First-principles data

* Ti3NbAl2C2 [No. 156], (11-20) surface, 6.1 Å slab: PET-OMat-S (machine-learned potential) surface energy 2.3 J m⁻²
* PtPdGe2 [No. 26], (010) surface, 18.4 Å slab: DFT-PBEsol DOS near EF (about ±0.2 eV) 0.406 states/eV per atom
* Al5GaN6 [No. 157], (10-10) surface, 14.1 Å slab: DFT-PBEsol E_vac − E_VBM 5.9 eV
* MgSiO3 [No. 72]: DFT-PBEsol electron effective mass m* 0.49 m₀
* SnSi3 [No. 42]: PET-MAD-S 1.6 (machine-learned potential) V/N 25 Å3/atom
* Mg2CdZnTe4 [No. 6]: HSE06@PBE computed largest eigenvalue gap in the neighborhood of the Fermi level 2.099 eV, computed highest occupied to lowest unoccupied eigenvalue gap 2.099 eV
* TaNbO5 [No. 26], nitrogen-for-oxygen substitution (NO) (site 1 of 5), dopant: N, 10%: HSE06@PBE (remark: doubtful) computed largest eigenvalue gap in the neighborhood of the Fermi level 1.457 eV
* In3AsP2 [No. 9]: WC (remark: doubtful: it includes the strain energy of another functional's geometry) enthalpy of formation -0.2 eV atom⁻¹
* C [No. 166], oxygen on a lattice site (OC) (site 2 of 2), 1/64 substitution: rVV10 ΔE_sub 2.8 eV
* TaC [No. 186], neutral carbon self-interstitial (C_i), supercell size: 36 atoms: revPBE DOS near EF (about ±0.4 eV) 0.381 states/eV per atom
* BeHg2Zn2Te5 [No. 160], (11-20) surface, 6.6 Å slab: PET-MAD-S 1.6+D3(BJ) (machine-learned potential) surface energy 0.4 J m⁻²
* MgSn3O4 [No. 11]: DFT-PBE (remark: doubtful: it includes the strain energy of another functional's geometry) enthalpy of formation -1.5 eV atom⁻¹
* Be2Cd3S4Te [No. 119], (100) surface, 5.8 Å slab: DFT-PBEsol surface energy 0.4 J m⁻²
* PbCdSSe [No. 160]: PET-MAD-S 1.6 (machine-learned potential) (remark: without LO-TO splitting) ω_max(Γ) 292 1/cm
* GeSb2Se2Te2 [No. 160], 2D sheet, 1-layer-thick film: rVV10 electron effective mass m* 0.10 m₀
* monoclinic AlNbO4 [No. 12], (001) surface, 12.3 Å slab: DFT-PBEsol E_vac − E_VBM 6.9 eV
* WSiC2 [P3m1], neutral Si vacancy, 36-atom cell: DFT-PBEsol mean outward NN displacement Δr around the defect 0.202 Å, largest displacement of a host atom 0.225 Å
* ScInGa2O6 [No. 146]: DFT-PBE direction-averaged optical dielectric constant 4.731, long-wavelength refractive index n∞ averaged over polarisation directions 2.175, birefringence (ne − no) -0.056
* TiAlC2 [No. 166], (10-10) surface, 4.4 Å slab: DFT-PBE DOS near EF (about ±0.2 eV) 0.484 states/eV per atom
* TiPt3, (111) surface slab, ~9 Å thick, outermost Pt replaced by Pd: DFT-PBEsol DOS near EF (about ±0.2 eV) 0.575 states/eV per atom
* LaBiFe2O6 [R3], Ti substituting for Fe (site 2 of 2), 25% Ti: DFT-PBEsol DOS near EF (about ±0.4 eV) 0.352 states/eV per atom, spin polarisation near the Fermi level -95.27 %, M_tot per cell 10 μB, maximum spin magnetic moment on a single atom 3.604 μB
* Hf3S5Se [P3m1], Sb substituting for S (site 5 of 5), 1 in 20: vdW-DF-cx (remark: doubtful: it includes the strain energy of another functional's geometry) ΔE_sub 3.4 eV
* 2-MnP4 [P-1], Fe substituting for Mn, 25% Fe: DFT-PBE length of lattice vector a 5.113 Å, lattice parameter b 5.858 Å, unit-cell edge length c 5.874 Å, mean distance between the dopant and its 6 nearest neighbours 2.265 Å, volumetric strain based on volume per atom 0.687 %
* SnSeTe [No. 156], (11-20) surface, 4.1 Å slab: DFT-PBE DOS near EF (about ±0.2 eV) 0.687 states/eV per atom
* Ga8Te2Se3S3 [No. 156], germanium-for-gallium substitution (GeGa) (site 2 of 8), 1/24 substitution: PBE+D3(BJ) (remark: doubtful) M_tot per cell 0.248 μB, maximum spin magnetic moment on a single atom 0.028 μB
* FeRh, (110) surface slab, ~10 Å thick, outermost Fe replaced by Al: DFT-PBEsol average nearest-neighbour interatomic distance 2.542 Å, separation of the outermost nuclei along the surface normal 8.523 Å, substituent–host NN distance in the slab 2.579 Å
* MgBe3O4 [Cm], (010) surface, 4.3 Å film: DFT-PBE E_vac − E_VBM 5.7 eV
* SnGe3O8 [P2]: DFT-PBEsol V/N 10 Å3/atom
* MoFePt2 [No. 123]: DFT-PBEsol net magnetic moment μ 0.8 μB per atom
* rosiaite-type CaSb2O6: revTPSS (remark: doubtful: it includes the strain energy of another functional's geometry) enthalpy of formation -2.0 eV atom⁻¹
* Sn2SeS3 [No. 164], 2D sheet, 1-layer-thick film: DFT (LDA) E_vac − E_VBM 6.6 eV
* Rh2NiPtPb8 [No. 89]: DFT-r2SCAN V/N 22 Å3/atom